DFT results

Crystal; Symmetry; System; Functional; Mean outward shift of the defect site's first shell of neighbours [Å]; Largest shift of a host atom [Å]
CSi7; P1, triclinic; neutral silicon vacancy defect (site 6 of 7), under -0.75% of biaxial strain in the (001) plane (on the ordered crystal's own axes), 32-atom cell; GGA-PBEsol; 0.108; 0.577